Calculated properties

| formula | symmetry | theory | result |
|---|---|---|---|
| tetragonal Sc3CoRh2 | P4/mmm, tetragonal | r2SCAN | mean Bader basin volume (Sc) 10.3 Å³; mean Bader basin volume (Co) 20.2 Å³; mean Bader basin volume (Rh) 23.1 Å³ |
| orthorhombic CaScZn4 | Pmmm, orthorhombic | r2SCAN | mean Bader basin volume (Ca) 13.5 Å³; mean Bader basin volume (Sc) 12.5 Å³; mean Bader basin volume (Zn) 21.6 Å³ |